Computed values

Ti₃InN₄ in Pm-3m / PBEsol (remark: doubtful: it includes the strain energy of another functional's geometry) / ΔE_f -1.37 eV per atom